## Mo$_6$Te$_6$Ti (C2/m, monoclinic), double counting: fixed, bands: r2scan, kelvin: 600
r2SCAN+DMFT at 600 K with a fixed double counting results
magnetic-ion contribution to the states at the poorer edge of the DMFT gap (0 if there is no gap or a wide band sets it): 0.00 %

## MgFe4O5 (P-1), double counting: following, bands: pbesol, kelvin: 600
PBEsol+DMFT at 600 K results
magnetic-ion contribution to the states at the poorer edge of the DMFT gap (0 if there is no gap or a wide band sets it): 0.00 %